compound	system	method	remark	segregation energy at the most stable site, relative to the most stable site in bulk Ir (negative = bound) [eV]
Ag in fcc Ir (at the Σ5 (001) twist GB)	number of solute atoms per unit GB area = 1.35 nm⁻²	RPBE	the same calculation in r2SCAN missed its lab check	-0.85